* O/Ru/Pd/Ru(0001) at +4% strain: the mean of r2SCAN and BEEF-vdW adsorption energy of atomic oxygen at 1/4 monolayer coverage -3.49 eV, adsorption energy of oxygen on increasing the coverage from 1/4 to 1/2 ML -2.89 eV, adsorption energy E$_{ads}$ of the O added between 1/2 and 1 ML -2.21 eV, ΔΦ at 1/4 ML 0.00 eV, perpendicular stretch frequency ν$_⊥$ of O adatoms at 1/4 ML 404 1/cm, energy to exchange the top two layers with adsorbed oxygen 0.011 eV per atom